First-principles data

We ran r²SCAN+D3(BJ) on C22H12O4 (P-1) and found that its K_0 is 12 GPa.